| formula | symmetry | case | functional | remark | result |
|---|---|---|---|---|---|
| the reaction SiFI* → SiF* + I* on Si-terminated HfSi(210) (axes b < c < a) | - | - | harmonic transition-state theory on r2SCAN+rVV10//rev-vdW-DF2 | the same calculation in rev-vdW-DF2 missed its lab check on barriers | log10 of the forward rate constant in s⁻¹ at 200 °C 7.8; log10 of the forward rate constant in s⁻¹ at 300 °C 8.7; log10 of the forward rate constant in s⁻¹ at 400 °C 9.4; lg(k_rev/s⁻¹) at 300 °C, site-normalised, unit coverages 9.4 |
| Ru | No. 194 | cleavage along a (0001) plane doped with Cu at Ru sites, 5.26 Cu atoms/nm² (1 per 3 primitive surface cells), charge-neutral supercell, cleaved between atomic layers 2.13 Å apart | RPBE on rescaled r2SCAN geometries | not checked against measurements | change in unrelaxed cleavage energy per Cu atom with respect to the pristine crystal -0.92 eV; σ_max of the rigid traction–separation curve (estimated at the r²SCAN peak position) 30.8 GPa; relative shift of the maximum traction from the pure-crystal value, estimated at the opening of maximum traction in r2SCAN -11.6 % |
| uncovered (110) face of tungsten | - | surface W atom (bonded to 10 W, and to Cl of the adsorbate; level with the adsorbate-free surface's top heavy atom; one of 3 alike) beside the adsorbed product of the step SiCl4 → SiCl3* + Cl*, 0.88 nm⁻² coverage | PBEsol ΔSCF on r2SCAN+rVV10 geometries | its lab check passed, but had no case like this; the product may have lower forms | W 4f7/2 core-level binding energy relative to EF (calibrated against one experimental peak) 31.26 eV; W 4f7/2 binding energy shift relative to the substrate peak -0.13 eV |
| aqueous Si–C bond cleavage by H2O, assisted by NH3, in the low-k organosilicate model cluster Si(OSiH3)(OH)2-CH3 | - | 3 extra explicit H2O, [etchant] = 1 M, associative pathway | PBE0-D3(BJ)/SMD//B3LYP-D4 | this method missed its lab check | Gibbs free energy barrier at 25 °C (largest rise from the reactants or any preceding minimum) 148.9 kJ/mol; log10(k_Eyring/s⁻¹) per bond at 25 °C with 1 mol/L etchant -13.3 |